According to rev-vdW-DF2, ordered Si1.75Ge1.25P4 in P1 (remark: doubtful: it includes the strain energy of another functional's geometry) has a ΔE_mix vs. P31c Si3P4 and P31c Ge3P4 of 2.828 meV/atom.